First-principles data

When AuCu2Sn (Amm2) is calculated with AM05, the density of states within about 0.2 eV of the Fermi level is 0.265 states/eV per atom.

When NbAuAl₂ (P4/mmm, tetragonal) (+2% biaxial strain parallel to (100)) is calculated with rMS-RPBEl, the density of states within about 0.2 eV of the Fermi level is 0.347 states/eV per atom, the mean Fermi velocity is 4.857 10⁵ m/s, the energy relative to the unstrained cell is 8.707 meV/atom and the mean in-plane stress, positive in tension is 4.270 GPa.

When Ba₂AuCu (R3m, rhombohedral) is calculated with LDA, the density of states within about 0.2 eV of the Fermi level is 0.677 states/eV per atom and the mean Fermi velocity is 3.516 10⁵ m/s.

We ran HSE06 on Os₄Al₃Si (P4/mmm, tetragonal) and found that its density of states within about 0.2 eV of the Fermi level is 0.454 states/eV per atom.